{"formula": "monoclinic ZrO2", "sg": "P21/c", "case": "Sr on Zr's site next to a vacancy of O, charge -1, spin 1/2, on the O site with 3 Zr at a mean 2.09 Å, about C1 symmetry", "xc": "HSE06", "net spin on all the O atoms [electrons]": 0.29, "net spin on all the Sr atoms [electrons]": 0.15, "net spin on all the Zr atoms [electrons]": 0.56}